Calculated properties

| crystal | space group | case | theory | remark | result |
|---|---|---|---|---|---|
| HgSbP | P3m1 | (11-20) surface, 7.7 Å film | hybrid DFT (HSE06) | - | theoretical direct band gap 0.676 eV |
| Ti5MnIr6 | P2/m, monoclinic | (001) surface plane, 19.8 Å thick layer | hybrid DFT (HSE06) | not the ground state | E_vac − EF 4.57 eV |
| La5Ru3Ga2 | I213 | neutral Ru-on-La antisite (4-fold site), 40-atom cell, from the pure elements | r²SCAN+SOC | doubtful: it includes the strain energy of another functional's geometry | formation enthalpy 2.06 eV |
| Y2SiS | I4_1/amd, tetragonal | (110) surface plane, 9.9 Å thick layer | hybrid DFT (HSE06) | - | theoretical band gap Eg 0.00 eV |
| Heusler ErAu2In | - | - | hybrid DFT (HSE06) | - | average DOS within approximately ±0.2 eV of the Fermi level 1.900 states/eV per atom; degree of spin polarisation around EF -80.27 %; maximum local spin moment 2.812 μB |
| In3Ga5Al2P6As4 | C2 | - | PET-OMAD-S (machine-learned potential) | - | VRH shear modulus G 35.13 GPa; isotropic Young's modulus in the Voigt–Reuss–Hill (VRH) scheme 90.01 GPa; max. Γ phonon freq. (computed cell) 377.7 cm⁻¹; formation energy referenced to the I-4m2 phases of In4AlP3As2 and Ga4AlP3As2 12.04 meV/atom; polycrystalline Poisson's ratio ν (Hill average) 0.281; theoretical Vickers hardness (Hv, empirical model) 5.305 GPa |
| Ag2GeSSe2 | Cmc2_1, orthorhombic | (010) surface plane, 7.1 Å thick layer | hybrid DFT (HSE06) | - | theoretical direct band gap 2.079 eV |
| La2YNi | P4mm | (110) surface, 7.4 Å film | DFT (r2SCAN) | - | average nearest-neighbor distance ⟨dNN⟩ 2.949 Å; vertical distance between the film's topmost and bottommost nuclei 5.147 Å; smallest interatomic separation 2.611 Å |